Computed values

monoclinic Ba3Ru2P4 (space group C2/m, no. 12) was studied in DFT (r2SCAN), where its net magnetization equals 0.00 μB per atom.
Within DFT (r2SCAN), tetragonal CaZnSnN2 (space group P4/nmm, no. 129) is found to have a net magnetization of 0.00 μB per atom.
Within DFT (r2SCAN), monoclinic ZrNb2O7 (space group Cm, no. 8) is found to have a net magnetization of 0.00 μB per atom.
Within DFT (r2SCAN), tetragonal Sc2IrO6 (space group P42/mnm, no. 136) is found to have a net magnetization of 0.00 μB per atom.
rhombohedral NiHf2GeTe5 (space group R3m, no. 160) was studied in r²SCAN+rVV10, where its net magnetization equals 0.00 μB per atom.
orthorhombic WB6 (space group Pmm2, no. 25) was studied in DFT (r2SCAN), where its net magnetization equals 0.00 μB per atom.
Within DFT (r2SCAN), orthorhombic ZnPdScF7 (space group C2221, no. 20) is found to have a net magnetization of 0.00 μB per atom.
Within DFT (r2SCAN), orthorhombic Sc6MnNi (space group Imm2, no. 44) is found to have a net magnetization of 0.32 μB per atom.
Within DFT (r2SCAN), monoclinic Ca3RhBi3 (space group P21/m, no. 11) is found to have a net magnetization of 0.00 μB per atom.
Within DFT (r2SCAN), AgSbS2 (space group Pnma) is found to have a net magnetization of 0.00 μB per atom.
Within DFT (r2SCAN), triclinic NiBTe3 (space group P-1, no. 2) is found to have a net magnetization of 0.00 μB per atom.
Within DFT (r2SCAN), monoclinic gallium borate (space group C2/m, no. 12) is found to have a net magnetization of 0.00 μB per atom.